First-principles data

3R-copper indium oxide; r2SCAN+rVV10; shear modulus: 39 GPa; Young's modulus: 107 GPa
trigonal Mo₆Nb₅Hf (space group P3̄m1, no. 164); DFT (PBEsol); formation energy: -0.10 eV per atom
monoclinic MgCuNaSiS₄ (space group Pc, no. 7); r2SCAN meta-GGA; largest coupling of a longitudinal thickness vibration: 4.3 %; largest longitudinal piezoelectric strain coefficient: 11.1 pC/N; largest longitudinal piezoelectric stress coefficient: 0.51 C/m²; largest transverse coefficient e31,f of a clamped film: 0.59 C/m²; largest longitudinal piezoelectric voltage coefficient: 151.2 mV m/N; largest harvesting figure e31,f²/ε: 5.1 GPa
trigonal Sc₄Nd₃CaTe₈ (space group P3̄m1, no. 164); r2SCAN meta-GGA; volume: 29.1 Å³ per atom
Cu3TaTe4 (space group P-43m); HSE06 hybrid DFT; volume: 27.4 Å³ per atom
LaYCu2Sn2 (space group P3m1); r2SCAN meta-GGA; density: 7.07 g/cm³; cohesive energy: 4.40 eV/atom; states at Fermi level: 0.158 per eV per atom
tetragonal Mo₃VN (space group P4/nmm, no. 129); r2SCAN meta-GGA; volume: 13.2 Å³ per atom
Zr3S2 (space group P63/mmc), (10-10) surface; r2SCAN meta-GGA; surface energy: 1.68 J/m²